DFT results

Formula & Space group & System & Theory & Remark & Result \\
\hline
Cd4SSe3 & Pmm2, #25 & As(S), 1 out of 4 & SevenNet-l3i5 (machine-learned potential) & - & energy of substitution 1.59 eV \\
(110) O4TiW surface & Pmc21, #26 & film thickness 7.2 Å & HSE12s+SOC & - & computed minimum direct energy gap 1.099 eV \\
Al2As3In4P3 & P3m1, #156 & Pb(Al) (site 1 of 2), 1 out of 8 & HSEsol & doubtful & total spin moment per cell 0.000 μ_B; largest local spin magnetic moment μ_spin 0.000 μ_B \\
InSnBi & - & (100) film, about 9 Å thick, with Au for the outermost In & r2SCAN meta-GGA & - & computed energy band gap 0.00 eV \\